DFT results

| formula | symmetry | case | theory | computed bandgap energy [eV] |
|---|---|---|---|---|
| cubic rubidium cadmium fluoride (RbCdF3) | #221 | on the lattice of CsCdF3 | GW (G0W0 from PBE) | 5.86 |